Task: estimate the PBEsol result for Cu2HgGeSTe2Se in Cm (remark: without LO-TO splitting).
Answer: top zone-centre optical mode 309 cm-1

Task: estimate the HSE06 result for Ta2V3 in Fmmm (under an applied pressure of 8 GPa).
Answer: density of electronic states g(E) within roughly 0.2 eV on either side of the Fermi level 0.928 states/eV per atom